Ga2SnTe [I-42d] by HSE → Heyd–Scuseria–Ernzerhof (HSE06) bulk modulus B 44.1 GPa, shear modulus (HSE06) 27 GPa, HSE06 Young's modulus 67 GPa
In2GeTe [I-42d] by HSE → Heyd–Scuseria–Ernzerhof (HSE06) bulk modulus B 42.8 GPa, shear modulus (HSE06) 22 GPa, HSE06 Young's modulus 55 GPa
Zr3GeO8 [I-42m] by HSE → Heyd–Scuseria–Ernzerhof (HSE06) bulk modulus B 221 GPa, shear modulus (HSE06) 62 GPa, HSE06 Young's modulus 169 GPa
monoclinic Ti2Si2O7 [C2/m] by HSE → Heyd–Scuseria–Ernzerhof (HSE06) bulk modulus B 178.8 GPa, shear modulus (HSE06) 75 GPa, HSE06 Young's modulus 198 GPa
In4AsP3 [Amm2] by HSE → Heyd–Scuseria–Ernzerhof (HSE06) bulk modulus B 66.3 GPa, shear modulus (HSE06) 34 GPa, HSE06 Young's modulus 87 GPa
Ba2V2O7 [P-1] by HSE → Heyd–Scuseria–Ernzerhof (HSE06) bulk modulus B 42 GPa, shear modulus (HSE06) 19 GPa, HSE06 Young's modulus 50 GPa
2H-barium nickel trioxide [P63/mmc] by HSE → Heyd–Scuseria–Ernzerhof (HSE06) bulk modulus B 96.7 GPa, shear modulus (HSE06) 25 GPa, HSE06 Young's modulus 69 GPa
stannite CZGeS by HSE → Heyd–Scuseria–Ernzerhof (HSE06) bulk modulus B 77 GPa, shear modulus (HSE06) 35 GPa, HSE06 Young's modulus 92 GPa
monoclinic Ag2CdSiTe3Se [Cm] by HSE → Heyd–Scuseria–Ernzerhof (HSE06) bulk modulus B 43.4 GPa, shear modulus (HSE06) 16 GPa, HSE06 Young's modulus 42 GPa
antiperovskite Sr3SbN [Pm-3m] by HSE → Heyd–Scuseria–Ernzerhof (HSE06) bulk modulus B 49.5 GPa, shear modulus (HSE06) 41 GPa, HSE06 Young's modulus 97 GPa
monoclinic CaLaCrMoO6 [Pc] by HSE → Heyd–Scuseria–Ernzerhof (HSE06) bulk modulus B 189.6 GPa, shear modulus (HSE06) 84 GPa, HSE06 Young's modulus 220 GPa
ScAlCO [R-3m] by HSE → Heyd–Scuseria–Ernzerhof (HSE06) bulk modulus B 187.4 GPa, shear modulus (HSE06) 132 GPa, HSE06 Young's modulus 320 GPa